Simulation summary

Compound; Space group; Case; Method; Remark; Result
TiTaNb2Co8; #160; biaxially strained by -1.5% in the (0001) plane; PBEsol; -; "N(E) within ~0.4 eV of EF 1.407 states/eV per atom; strain-induced change in total energy 9.272 meV atom⁻¹; average in-plane normal stress (+ tensile, − compressive) -8.109 GPa"
Ta4WTiC6; #12; under biaxial strain of +2.4% in the (100) plane, other dimensions fixed; PBE; -; "N(E) within ~0.4 eV of EF 0.356 states/eV per atom; strain-induced change in total energy 27.74 meV atom⁻¹; average in-plane normal stress (+ tensile, − compressive) 16.21 GPa"
V2SeTe3; P-3m1; on the lattice of W2SeTe3; PBE; -; "N(E) within ~0.4 eV of EF 0.535 states/eV per atom; spin polarization near EF -22.18 %; largest atomic spin magnetic moment 1.206 Bohr magnetons"
Ba2AuInCl8; #99; at 0.5 gigapascals; PBE+D3(BJ); doubtful; N(E) within ~0.4 eV of EF 0.124 states/eV per atom